Calculated properties

Q: What does HSE06+D3 give for KSb4F13 (I4/m)?
A: The total magnetic moment per atom is 0.00 μB/atom.

Q: What does optB86b-vdW give for Sr(OH)2 (Pnma)?
A: The total magnetic moment per atom is 0.00 μB/atom.

Task: estimate the r2SCAN meta-GGA result for AgBr<sub>2</sub>Na (R-3m).
Answer: total magnetic moment per atom 0.00 μB/atom

Task: estimate the r2SCAN meta-GGA result for Rb2Sr(SeO3)2 (R-3m).
Answer: total magnetic moment per atom 0.00 μB/atom

Q: What does r2SCAN+rVV10 give for Br<sub>2</sub>O<sub>3</sub>PoZn<sub>2</sub> (Pccn)?
A: The total magnetic moment per atom is 0.00 μB/atom.

Task: estimate the r2SCAN+rVV10 result for HfGeTe (P4/nmm).
Answer: total magnetic moment per atom 0.00 μB/atom

Q: What does r2SCAN+rVV10 give for SnSi (F-43m)?
A: The total magnetic moment per atom is 0.00 μB/atom.

Task: estimate the r2SCAN meta-GGA result for Hg<sub>3</sub>InNi (R-3m).
Answer: total magnetic moment per atom 0.00 μB/atom

Task: estimate the r2SCAN meta-GGA result for Ca<sub>2</sub>H<sub>6</sub>Mn (Fm-3m).
Answer: total magnetic moment per atom 0.00 μB/atom

Q: What does r2SCAN meta-GGA give for LaBiO2S (P3m1)?
A: The total magnetic moment per atom is 0.00 μB/atom.

Q: What does r2SCAN+rVV10 give for CsH<sub>5</sub>NaRb<sub>3</sub> (R3m)?
A: The total magnetic moment per atom is 0.00 μB/atom.

Q: What does r2SCAN meta-GGA give for Ga<sub>2</sub>Mg (Fd-3m)?
A: The total magnetic moment per atom is 0.00 μB/atom.

Task: estimate the r2SCAN meta-GGA result for NiSn<sub>3</sub>Sr (I4mm).
Answer: total magnetic moment per atom 0.00 μB/atom

Q: What does r2SCAN meta-GGA give for OsPTi (P-62m)?
A: The total magnetic moment per atom is 0.00 μB/atom.

Task: estimate the r2SCAN meta-GGA result for CaNaNbS<sub>4</sub> (Pnma).
Answer: total magnetic moment per atom 0.00 μB/atom

Task: estimate the r2SCAN+rVV10 result for Te<sub>7</sub>Tl<sub>9</sub> (I4/m).
Answer: total magnetic moment per atom 0.00 μB/atom

Task: estimate the r2SCAN meta-GGA result for Tl4SrS3 (I4/mcm).
Answer: total magnetic moment per atom 0.00 μB/atom

Task: estimate the r2SCAN meta-GGA result for TaSe3 (P21/m).
Answer: total magnetic moment per atom 0.00 μB/atom

Task: estimate the r2SCAN+rVV10 result for Cu<sub>2</sub>Ge<sub>2</sub>Y (I4/mmm).
Answer: total magnetic moment per atom 0.00 μB/atom

Q: What does r2SCAN meta-GGA give for InGeP (R3m)?
A: The total magnetic moment per atom is 0.00 μB/atom.

Task: estimate the r2SCAN meta-GGA result for LaNi<sub>4</sub>P<sub>4</sub>Sr (P4/mmm).
Answer: total magnetic moment per atom 0.00 μB/atom

Q: What does r2SCAN+rVV10 give for MgTe<sub>3</sub>Tl<sub>4</sub> (I4/mcm)?
A: The total magnetic moment per atom is 0.00 μB/atom.

Task: estimate the r2SCAN meta-GGA result for AgAuRa (Pmmm).
Answer: total magnetic moment per atom 0.00 μB/atom

Task: estimate the r2SCAN+D4 result for F<sub>6</sub>Ge<sub>2</sub>Ti (C2/m).
Answer: total magnetic moment per atom 0.00 μB/atom